WRu3Si2 (space group P4/mmm), (101) slab, 11.0 Å film by PET-OMat-S (machine-learned potential) => surface formation energy 2.50 J m-2